Computed values

Zn/Zr co-substituted AlN in the layered hexagonal phase, kept flat, with cation-site fractions of 8.33% and 8.33%, respectively (on a wurtzite-phase (0001) template at -3% epitaxial strain, single quasirandom Al40Zn4Zr4N48 supercell) was studied in HSE06 on r2SCAN+rVV10 geometries (remark: not checked against measurements), where its relative energy with respect to the wurtzite film equals 576.4 meV per formula unit.